DFT results

compound	space group	method	Nv at 300 K [cm⁻³]	E(VB) − E(VB−1) in the spin channel of the valence-band maximum [eV]	separation of the valence-band edges of the two spin channels [eV]
KPuO(AsO₄)	C2/c	DFT-r2SCAN	9.2e+20	0.21	1.73